DFT results

When SrCu4Ga2 (I4/mmm) is calculated with DFT (r2SCAN), the mean atomic volume is 15.7 Å^3/atom.
When ordered Ba2.5Sr0.5Mo2O9 (C2) is calculated with hybrid DFT (HSE06), the calculated direct gap Eg^dir is 4.40 eV, the calculated Eg (with SOC) is 4.37 eV, the theoretical density is 5.86 g/cc and the E_compound − E_competing phases is 44 meV atom⁻¹.
When a dilute Os solute in FeB-type TiSi (Pnma) is calculated with DFT (r2SCAN), the ΔH_sol(Os on Si site) is 1.12 eV, the enthalpy of solution of Os substituting for Si at the solubility limit is 2.05 eV, the volume change per Os atom substituting for Si is 6.4 Å^3 and the solute–vacancy binding energy of Os substituting for Si is 0.50 eV.
We ran r²SCAN+U+rVV10 on the (0001) surface of Zn2Mo3O8 (P63mc) (remark: may be polar) and found that its surface formation energy is 1.27 J/m2.